## MgTiIrGa (F$\bar{4}$3m), ε_[111] = -1%, uniaxial
HSE06 hybrid DFT results
calculated band gap: 1.65 eV

## Y$_3$InN (Pm$\bar{3}$m), lattice parameters set to Sc$_3$InN values
DFT (PBEsol) results
calculated band gap: 0.00 eV

## ScZr$_2$MgN (P4/mmm)
HISS results
calculated band gap: 0.00 eV

## HfFeNiSi$_2$ (I$\bar{4}$m2), ε_[001] = -1.6%, uniaxial
MS-B86bl results
calculated band gap: 0.00 eV

## Mg$_3$Zr$_2$ (R$\bar{3}$m), +3% equibiaxial strain in (0001)
HSE06 hybrid DFT results
calculated band gap: 0.00 eV

## BaIrNiCu (R3m), -0.8% equibiaxial strain in (0001)
DFT-LDA results
calculated band gap: 0.00 eV

## LaIr$_2$Ga$_2$ (I4/mmm)
r2SCAN+SOC results
calculated band gap: 0.00 eV

## KNaMg$_2$As$_2$ (P4mm)
optB88-vdW results
calculated band gap: 1.04 eV

## In2S3 (C2/m)
HSE06 hybrid DFT results
calculated band gap: 1.80 eV
expt.: In2S3 (β, I41/amd): band gap 2.0 eV

## InAl2NP2 (P3m1), at 8 GPa
DFT (PBEsol) results
remark: doubtful: the gap is so narrow that the bands may be crossed or inverted
calculated band gap: 0.13 eV

## MoPtAl$_2$ (P4/mmm), lattice parameters set to MoCuAl$_2$ values
MS2 results
calculated band gap: 0.00 eV

## YAg$_2$Al (P6$_3$/mmc)
WC results
calculated band gap: 0.00 eV

## Y$_2$TeS (P6$_3$/mmc)
DFT (PBEsol) results
calculated band gap: 0.00 eV

## orthorhombic SiS$_2$
r2SCAN+D4 results
calculated band gap: 3.17 eV

## Tl$_2$HSBr (P2$_1$/m)
RS-DDH results
calculated band gap: 2.70 eV

## MgZnSe$_2$ (R3m), -3.6% biaxial strain in (0001), no Poisson relaxation
RS-DDH results
calculated band gap: 3.15 eV

## Li2MgBr3Cl (Amm2)
HSE06 hybrid DFT results
calculated band gap: 5.92 eV

## NiInGe (F-43m)
HSE06 hybrid DFT results
calculated band gap: 0.00 eV

## Mg$_6$S$_3$OSe$_2$ (P1)
mBJ results
calculated band gap: 3.71 eV

## yavapaiite-type BaZrP$_2$O$_8$
HSE06 hybrid DFT results
calculated band gap: 6.16 eV

## Pt$_4$Ge$_4$TeS$_3$ (R3)
GW (G0W0@r2SCAN) results
calculated band gap: 1.16 eV

## CdZnHg$_2$SeTe$_3$ (Cm)
HSE06 hybrid DFT results
calculated band gap: 0.75 eV

## WNi4 (I4/m)
r2SCAN+SOC results
calculated band gap: 0.00 eV

## MgC2 (P42/mnm), -0.5% biaxial strain in the (001) plane
M06-2X results
calculated band gap: 6.56 eV